DFT results

Crystal & Case & Theory & Remark & Result \\
\hline
nonpolar Pbcn phase of Hf₀.₅Zr₀.₅O₂ with 6.25% cation-site Sc and 3.12% anion-site Cl substitution & stress-free, one quasi-random Hf15Zr15Sc2O62Cl2 cell & r²SCAN+rVV10 & - & volume per cation site 37.21 Å³ \\
layered hexagonal Al₀.₆₇Sc₀.₃₃N (layers constrained to be planar) co-doped with 4.17% Si on the cation sublattice and 4.17% C on the anion sublattice & stress-free, one quasi-random Al30Sc16Si2C2N46 cell & r²SCAN+rVV10 & - & volume per cation site 21.83 Å³; lattice constant ratio (c/a) 1.262 \\
gallium-doped ZrO₂ in the polar Pca2_1 phase, Ga on 6.25% of cation sites with compensating V_O on 1.56% of O sites & (001) film at +1% biaxial strain, one quasi-random Zr30Ga2O63 cell, lowest unconstrained path found for polarization reversal in 32 formula units & r²SCAN+rVV10 & - & transition-state cell volume normalised by the number of cation sites 34.30 Å³; calculated energy band gap (at the transition state) 4.04 eV \\
layered hexagonal GaN co-doped with 8.33 cat% Zn and 8.33 cat% Ti, held flat & clamped to the wurtzite phase's (0001) plane at 0% biaxial strain, one quasi-random Ga40Zn4Ti4N48 cell & r²SCAN+rVV10 & - & volume per cation site 21.91 Å³; lattice constant ratio (c/a) 1.550; mean in-plane stress (tensile positive) -18.9 GPa \\
lanthanum-doped HfO₂ in the polar Pca2_1 phase, La on 6.25% of cation sites with compensating V_O on 1.56% of O sites & clamped to the polar phase's (111) plane at +3% biaxial strain, in its own lowest orientation, one quasi-random Hf30La2O63 cell & r²SCAN+rVV10 & - & volume per cation site 34.94 Å³; mean in-plane stress (tensile positive) 8.0 GPa \\
antipolar Pbca Hf₀.₅Zr₀.₅O₂ co-doped with 6.25% Al on the cation sublattice and 3.12% F on the anion sublattice & stress-free, one quasi-random Hf15Zr15Al2O62F2 cell & r²SCAN+rVV10 & - & volume per cation site 32.92 Å³ \\
polar orthorhombic (Pca21) HfO2 with Al on 12.5% of the cation sites, Si on 6.25% of the cation sites and compensating vacancies on 3.12% of the O sites & stress-free, one quasi-random Hf26Al4Si2O62 cell, lowest unconstrained path found for polarization reversal in 32 formula units & r²SCAN+rVV10 & the saddle is unconfirmed & transition-state cell volume normalised by the number of cation sites 32.92 Å³; calculated energy band gap (at the transition state) 4.08 eV \\
wurtzite AlN with Fe on 16.7% of the cation sites & stress-free, one quasi-random Al40Fe8N48 cell, lowest unconstrained path found for polarization reversal in 48 formula units & r²SCAN+rVV10 & an electronic state is unsure & transition-state cell volume normalised by the number of cation sites 21.62 Å³; lattice parameter ratio c/a of the transition-state structure 1.615; calculated energy band gap (at the transition state) 0.77 eV \\